* Al2GeTe [I-42d]: r2SCAN+rVV10 mean phonon frequency (Al) 269 cm-1, mean phonon frequency (Ge) 170 cm-1, mean phonon frequency (Te) 108 cm-1
* ZnPSeS2 [C2/m]: r2SCAN+rVV10 mean phonon frequency (Zn) 102 cm-1, mean phonon frequency (P) 402 cm-1, mean phonon frequency (Se) 147 cm-1, mean phonon frequency (S) 246 cm-1
* CuZnGaSe3 [Cm]: DFT-r2SCAN mean phonon frequency (Cu) 121 cm-1, mean phonon frequency (Zn) 145 cm-1, mean phonon frequency (Ga) 173 cm-1, mean phonon frequency (Se) 162 cm-1
* Cu3SbSe4 [I-42m]: DFT-r2SCAN mean phonon frequency (Cu) 122 cm-1, mean phonon frequency (Sb) 129 cm-1, mean phonon frequency (Se) 145 cm-1
* K3Rh(C2O4)2Cl2·4H2O [C2/m]: DFT-r2SCAN mean phonon frequency (K) 114 cm-1, mean phonon frequency (Rh) 235 cm-1, mean phonon frequency (H) 1658 cm-1, mean phonon frequency (C) 949 cm-1, mean phonon frequency (O) 453 cm-1, mean phonon frequency (Cl) 172 cm-1
* 2H-MoTe2 [P63/mmc]: r2SCAN+rVV10 mean phonon frequency (Mo) 206 cm-1, mean phonon frequency (Te) 136 cm-1
* Ca3ZnGe5O14 [P321]: DFT-r2SCAN mean phonon frequency (Ca) 197 cm-1, mean phonon frequency (Zn) 182 cm-1, mean phonon frequency (Ge) 286 cm-1, mean phonon frequency (O) 461 cm-1
* SbAsSe3 [Pnma]: r2SCAN+rVV10 mean phonon frequency (Sb) 98 cm-1, mean phonon frequency (As) 124 cm-1, mean phonon frequency (Se) 127 cm-1